Calculated properties

C₂₈H₂₄N₂O₄S₄ in P-1, pressurized to 3 GPa by r²SCAN+D3(BJ) → mean electron mass 1.52 electron masses
MgCd₂ZnSe₄ in P-42m by DFT-HSE06 → mean electron mass 0.14 electron masses
HfSeHBr in R3m by DFT (LDA) → mean electron mass 0.53 electron masses
Mo2VReTe8 in Imm2, +1% biaxial strain in the (010) plane by r²SCAN+rVV10 → mean electron mass 1.22 electron masses
CsHBr₂ in I4/mcm, +1.5% shear, axes [110] and [001] by DFT-PBEsol → mean electron mass 0.35 electron masses
FeSbTe in P21/c, +2.25% uniaxial strain along [100], other dimensions held by DFT-PBEsol (remark: doubtful) → mean electron mass 1.74 electron masses
CsAuHgS₂ in Cmme by MGGAC → mean electron mass 0.58 electron masses
Cs₂RbKCd₄P₄ in C2/m, +1% (010) biaxial strain by DFT-r2SCAN → mean electron mass 0.08 electron masses